[DFT-r2SCAN] YMg4Zn (Pmma, No. 51): enthalpy of formation = -0.12 eV atom⁻¹